We ran PBEsol on a neutral Hf-on-Mn antisite in MgMnHfSe4 in Imma (28-atom cell) and found that its electronic DOS in a window of about ±0.4 eV centered on the Fermi energy is 0.313 states/eV per atom, its spin polarisation in the vicinity of the Fermi level is -9.46 %, its net spin magnetic moment per cell is 4.87 Bohr magnetons and its maximum local spin moment is 4.238 Bohr magnetons.
When a (100)-oriented film of Ca$_{2}$Pd$_{2}$Bi (about 8 Å thick (on the ordered crystal's own axes), with Sr for the outermost Ca) is calculated with rev-vdW-DF2 (remark: doubtful), the electronic DOS in a window of about ±0.2 eV centered on the Fermi energy is 0.436 states/eV per atom.
We ran HSE06 on substitutional indium on the aluminum site (site 2 of 3) in Al$_{4}$CO$_{4}$ in Cmc2$_{1}$, orthorhombic (1 in 24) and found that its a is 5.754 angstrom, its lattice parameter b is 8.657 angstrom, its c is 9.158 angstrom, its average of the 4 shortest interatomic distances from the doping site is 2.066 angstrom and its relative change in volume per atom is 2.270 %.
We ran N12 on Ti$_{4}$N$_{3}$ in I4/mmm, tetragonal (remark: doubtful: it includes the strain energy of another functional's geometry) and found that its ΔH$_{f}$ is -1.50 eV/atom.